First-principles data

[hybrid DFT (HSE06)] DyFeTeO6 (P-31c) (remark: 4f levels left out): calculated VBM–CBM gap = 3.87 eV
[DFT (r2SCAN)] Sr2Mg3AlSn4 (P-4m2), 119Sn Mössbauer spectrum: average isomer shift relative to CaSnO3 or SnO2 = 2.02 mm/s
[r2SCAN+U] Fe3O4 (Cmcm): electron effective mass m* = 12.00 m₀
[r2SCAN+rVV10] C13H22B2N2Zn (P-1): energy offset between the first and second valence bands = 0.01 eV
[DFT (r2SCAN)] LaY2Al3 (P4/mmm) (remark: metallic, and in good metals electrons carry most of the heat): B/G = 1.68, longitudinal sound velocity = 4.92 km s⁻¹, transverse wave speed c_T = 2.83 km s⁻¹, mean sound speed = 3.14 km s⁻¹, Debye temperature = 321 K, minimum lattice thermal conductivity = 0.69 W/(m K)
[DFT (r2SCAN)] KPaV2O8 (P-3m1): ∂E_g/∂p = 8.6 meV/GPa, calculated band gap volume deformation potential = -0.22 eV, calculated direct-gap volume deformation potential a_V = -0.36 eV, inverse volume compressibility = 25.3 GPa
[DFT (r2SCAN)] TlMnVSe3 (Cmcm): Mn spin moment magnitude (with SOC) = 3.94 μB, V spin moment magnitude (with SOC) = 1.82 μB
[DFT (r2SCAN)] Ba2Fe2N3 (Cmce): maximum sphere-projected spin moment = 2.17 μB, stabilization energy of the best altermagnetic state over the best competing magnetic state = -101 meV per magnetic atom
[r2SCAN+rVV10] C14H15ClO2S (P-1): electron mass 2° off the a-axis = 2.1 m₀, effective electron mass along a direction 6° from [010] = 6.6 m₀, electron m* at 6° relative to the a–b plane normal = 25 m₀
[r2SCAN+U] ramsdellite manganese(IV) oxide: ⟨V_Bader⟩(Mn) = 6.7 Å^3, ⟨V_Bader⟩(O) = 11.6 Å^3
[hybrid DFT (HSE06)] ZnGaF5 (Immm): calculated VBM–CBM gap = 6.56 eV
[DFT (r2SCAN)] TiPd3Zn (C2/c): bare intraband plasma frequency ħω_p = 3.26 eV, lowest principal unscreened plasma frequency = 2.51 eV, lowest-energy plasmon = 10.39 eV, LSPR quality factor −ε′/ε″ (λ = 633 nm) = 0.04, solar absorptance α_s (opaque) = 41 %, luminous transmittance T_lum for a 10 nm thin film = 22 %
[DFT (r2SCAN)] MnCo3Zn2 (Cmmm): total magnetic moment per atom = 1.24 μB/atom
[DFT (r2SCAN)] BaScIO6 (P312): energy offset between the first and second valence bands = 0.10 eV
[DFT (r2SCAN)] CoPd5Pt6 (Immm): ρλ along the worst axis = 8.48 ×10⁻¹⁶ Ω m², spin polarization of the current = 23 %
[r2SCAN+rVV10] chromium silicon tritelluride (R-3): ab-plane effective electron mass = 0.38 m₀, electron effective mass along [001] = 0.82 m₀
[r2SCAN+U shifted to the HSE06 gap] NiGeIrO6 (P-31c): n_∞ = 3.02, high-frequency dielectric constant ε_∞ = 9.12, index of refraction n for 589 nm light = 3.75, birefringence in the long-wavelength limit = 0.412, birefringence at 589 nm = 0.771, direct absorption onset at α = 1 μm⁻¹ = 1.48 eV
[r2SCAN+U] K3Na3PuI8 (R-3m): potassium electric field gradient (V_zz) = -0.57 ×10²¹ V/m², electric field gradient asymmetry η at the potassium nucleus = 0.33, magnitude of the K quadrupole coupling constant = 0.832 MHz, highest-frequency K NQR line = 0.424 MHz, sodium electric field gradient (V_zz) = 0.058 ×10²¹ V/m², electric field gradient asymmetry η at the sodium nucleus = 0.37
[r2SCAN+rVV10] Hg3USe2Cl6 (C2/m): effective mass of holes at 11° to the ab-plane normal = 29 m₀, hole mass along the b-axis = 36 m₀
[DFT (r2SCAN)] BaSn3 (R-3m): R at λ = 450 nm = 63 %, R at λ = 550 nm = 61 %, R at λ = 633 nm = 60 %, R at λ = 650 nm = 60 %
[hybrid DFT (HSE06)] KCa3(CO3)4 (R32): calculated energy gap for one spin direction = 7.00 eV
[r2SCAN+rVV10] C14H11NO2S (P-1): ⟨V_Bader⟩(C) = 10.6 Å^3, ⟨V_Bader⟩(H) = 6.2 Å^3, ⟨V_Bader⟩(O) = 19.4 Å^3, ⟨V_Bader⟩(N) = 13.5 Å^3, ⟨V_Bader⟩(S) = 6.0 Å^3
[DFT (r2SCAN)] Ba2CaO3 (P-3m1): energy offset between the first and second valence bands = 0.06 eV
[DFT (r2SCAN)] TbRuAsO (P4/nmm): shear modulus G = 53.1 GPa, modulus of elasticity in tension = 138 GPa, ν = 0.30, density = 8.88 g cm⁻³, inverse volume compressibility = 111 GPa, Ranganathan–Ostoja-Starzewski anisotropy index = 0.91